Simulation summary

Within PBE, the tantalum vanadium oxide TaVO5 (P2_1/m, no. 11) (on the lattice of TaNbO5) is found to have a mean nearest-neighbour (NN) spacing of 1.831 Å.
SrCaTi2O6 (P4mm) was studied in PBEsol (remark: doubtful), where its me* equals 0.59 mₑ.
the potassium lanthanum aluminum telluride K2LaAlTe4 (C2/m, no. 12) was studied in vdW-DF-cx (remark: doubtful: it includes the strain energy of another functional's geometry), where its formation energy equals -1.0 eV atom⁻¹.
Within PBE, β-Nb2N (P-31m) (-2.4% biaxial strain in the (0001) plane) (remark: doubtful: the k-mesh, or the interpolation on it, may be too coarse) is found to have an electronic DOS in a window of about ±0.2 eV centered on the Fermi energy of 0.365 states/eV per atom.